Ba5Sb4 (Cmce, #64), Se atom occupying a Sb lattice site, 8d site (0.2, 0, 0), growth conditions most favorable to the defect
functional: r²SCAN+rVV10 with HSE06 band edges
formation energy E_f of the defect with charge +1 for a Fermi level at the top of the valence band: -0.02 eV
formation energy E_f of the defect with charge 0 for a Fermi level at the top of the valence band: 0.33 eV
formation energy E_f of the defect with charge -1 for a Fermi level at the top of the valence band: 0.77 eV

PbZrO3 (Pbam), N on O's site, site 4f at 0 0.5 0.27
functional: r²SCAN with HSE06 band edges
ZPL energy for electron capture by the 0 charge state: 2.91 eV
E_rel (e⁻ capture at q = 0): 0.85 eV
mean phonon energy ħω for electron capture at q = 0: 45 meV
lower limit of the Huang-Rhys parameter for electron capture at q = 0: 19.1
classical energy barrier to non-radiative electron capture by the defect in charge state 0: 1.24 eV
peak emission energy Eem for electron capture at charge 0 (if radiative): 2.06 eV

gallium phosphide, Ru hopping between interstitial positions, doubly positive
functional: DFT (r2SCAN)
remark: At the highest saddle the closed shell isn't the lowest electronic state; If the spin changes on the way, to 2 unpaired electrons, the barrier in r2SCAN in the smaller cell could be as low as 1.57 eV
energy barrier for three-dimensional migration: 1.69 eV

LiClO4·3H2O(10-10) slab (P6_3mc, #186), terminated by 2 O, with ClOH2 beneath
functional: r²SCAN+rVV10
surface energy σ: 0.2 J/m2

bixbyite indium(III) oxide, complex formed by a Sn atom occupying an In lattice site and a F atom occupying an O lattice site
functional: hybrid DFT (HSE06)
remark: shallow levels aren't counted
only stable defect charge: 2 e

tetragonal magnesium fluoride, Y atom occupying a Mg lattice site
functional: hybrid DFT (HSE06)
remark: further charges may be stable
photoluminescence linewidth at 300 K for recombination of a valence-band hole with the defect in charge state 0: 0.76 eV

K2NiF4-type dicalcium silicate, P atom occupying a Si lattice site, defect formation energy minimized over growth conditions
functional: r²SCAN with HSE06 band edges
remark: further charges may be stable
defect formation energy E^f for a mid-gap Fermi level: 2.04 eV

Ba8HfTi7O24 (I4mm, #107), neutral Ti-site vacancy, Wyck. 4b, frac. coords. 0 0.5 0.38, Ti-rich environment
functional: DFT (r2SCAN)
unrelaxed defect formation energy: 17.02 eV
change in total magnetic moment: 2 μB

bismuth antimonide (R3m, #160)
functional: r²SCAN+rVV10
monolayer thickness t (top to bottom atomic plane): 1.67 Å
strain ε of the layer when freed from the bulk: -5.9 %
interlayer spacing in the crystal: 3.89 Å
closest atomic contact between neighboring layers: 3.47 Å

Cs3Nb2Br9(10-10) slab (P6_3/mmc, #194), Br-terminated, with half a layer of Cs and 4 Br beneath, from the bulk band edges
functional: hybrid DFT (HSE06)
electron affinity χ: 3.5 eV

zinc-blende boron nitride, diffusion of B-site Al via B vacancies, triply negative
functional: DFT (r2SCAN)
remark: this method missed its lab check
migration barrier in all three dimensions: 3.34 eV

La2Fe2I (P6_3/mmc, #194)
functional: r²SCAN+rVV10
Fe–Fe nearest-neighbor distance: 2.39 Å
distance between the nearest lanthanum and iron atoms: 3.04 Å
distance between the nearest lanthanum and iodine atoms: 3.51 Å

TaFeCoGa(110) slab (F-43m, #216), TaFeCoGa-terminated, with TaFeCoGa beneath
functional: DFT (r2SCAN)
outward relaxation of surface Fe atoms relative to the slab center: 0.04 Å
outward relaxation of surface Ta atoms relative to the slab center: -0.07 Å
outward relaxation of surface Ga atoms relative to the slab center: 0.07 Å
outward relaxation of surface Co atoms relative to the slab center: -0.03 Å

CoGa1−xZrx (x = 0.5) (Pm-3m, #221), random solid solution
functional: DFT (r2SCAN)
enthalpy of mixing: -7.9 meV/atom
interaction parameter of mixing Ω_mix: -0.063 eV per shared site
net magnetic spin moment μ_spin: 0.34 μB/atom
density: 8.25 g/cc
relative excess volume V^E/V_Vegard: 0.6 %

magnesium oxide, Cl hopping between interstitial positions, singly negative
functional: RPA+ on r²SCAN's orbitals
remark: this method missed its lab check
migration barrier in all three dimensions: 0.99 eV

high-temperature barium germanate, neutral O-site vacancy, under O-rich growth conditions, 4a site at x = 0.24, y = 0.62, z = 0.68
functional: DFT (r2SCAN)
ΔEf: 3.5 eV